formula	symmetry	measured	method	remark	formation energy [eV per atom]
La$_{2}$IrO$_{5}$	I4/m	-	PBEsol	-	-2.54
Co2Ni	Pnma	-	PBEsol	-	0.00
SrZrBiSbO$_{8}$	Cm	-	MS2	doubtful: it includes the strain energy of another functional's geometry	-2.03
Ti$_{2}$TaNbRu$_{2}$Al$_{10}$	I4/mmm	-	GAM	-	-0.33
Sn$_{2}$GeSiO$_{8}$	I-4	-	MACE-MPA-0 (machine-learned potential)	-	-1.94
NiRuGe$_{2}$	P2$_{1}$/m	-	PET-OMat-S (machine-learned potential)	-	-0.15
Ti$_{5}$Te$_{8}$	C2/m	-	AM05	-	-0.75
IrNi$_{3}$Pt$_{6}$Al$_{2}$	P3m1	-	r²SCAN+rVV10	-	-0.22
RbLiCuP	P2$_{1}$/m	-	PET-OMat-S (machine-learned potential)	-	-0.42
In$_{2}$PSb	P-4m2	-	HSE06	doubtful: it includes the strain energy of another functional's geometry	0.16
MgS	P3m1	MgS (Fm-3m): formation enthalpy -333 kJ/mol	SG4	doubtful: it includes the strain energy of another functional's geometry	-1.31
La$_{4}$Zn$_{4}$InSn$_{3}$	Pm	-	PBEsol	-	-0.58
ZrLiGe	I4/mmm	-	HSE06	doubtful: it includes the strain energy of another functional's geometry	-0.66
scheelite LuNbO4	I41/a	-	PBEsol	-	-3.20
SrCaTeO$_{5}$	P1	-	PBEsol	-	-2.18
Ga$_{4}$Sb$_{3}$As$_{7}$	R3	-	r²SCAN	-	-0.09